According to PET-MAD-S 1.6 (machine-learned potential), AlB2-type TaB2 in P6/mmm (remark: without LO-TO splitting) has a top zone-centre optical mode of 831 cm⁻¹.

According to HISS, La2Rh4NiPdB2 in I4/mmm (remark: without LO-TO splitting) has a top zone-centre optical mode of 586 cm⁻¹.

At the PET-OMAD-S (machine-learned potential) level, ordered Na₀.₅Li₀.₅BeSb in P3̄m1, trigonal (+2.4% [112̄0] uniaxial strain) (remark: without LO-TO splitting) shows a top zone-centre optical mode of 460 cm⁻¹.

At the HSEsol level, NaLiHgF₆ in P312, trigonal (remark: without LO-TO splitting) shows a top zone-centre optical mode of 478 cm⁻¹.

At the PBEsol level, HfGeO4 in I41/a (+2.4% biaxial strain in the (001) plane, other dimensions held) (remark: without LO-TO splitting) shows a top zone-centre optical mode of 717 cm⁻¹.

At the r2SCAN level, ordered InP₀.₂₅As₀.₅Sb₀.₂₅ in P4̄m2, tetragonal (remark: without LO-TO splitting) shows a top zone-centre optical mode of 293 cm⁻¹.

At the r2SCAN level, MoN in P6₃/mmc, hexagonal (biaxially strained by -2.4% in the (101̄0) plane) (remark: without LO-TO splitting) shows a top zone-centre optical mode of 651 cm⁻¹.

According to PBEsol, CaYPS in R3m, rhombohedral (remark: without LO-TO splitting) has a top zone-centre optical mode of 297 cm⁻¹.